cubic AlO3Sr in Pm-3m | PBEsol+D3(BJ) | bulk modulus B0: 171 GPa